1. La$_{2}$BiAlO$_{6}$ (space group Fm$\bar{3}$m, #225): r²SCAN energy of formation -2.67 eV per atom